compound  symmetry  functional  ΔH_f [eV/atom]
Fe2Co2Ge  R-3m  DFT (r2SCAN)  -0.17
MnAl12  Im-3  DFT (r2SCAN)  -0.07
HgCdSe2  I-42d  r2SCAN+rVV10  -0.47
AuTeSe  P2/c  r2SCAN+rVV10  -0.06